Computed values

LAK on r²SCAN geometries gives an In atom (bonded to 6 O at 2.15 to 2.27 Å) in a-InGaZnO4 cooled at a rate of 270 × 10¹² K/s (defect-free, melt-quenched sample 4) (remark: such values missed their lab check, which had only other elements; a learned potential made the glass) a quadrupole coupling constant C_Q of ¹¹⁵In of 150 MHz.